First-principles data

crystal, symmetry, system, functional, mean distance to the nearest neighbour [Å], distance between the film's outermost nuclei [Å], shortest distance between two atoms [Å]
orthorhombic platinum monosilicide(0 1 0) surface, Pnma, d_slab = 7.3 Å, PBE, 2.390, 5.398, 2.362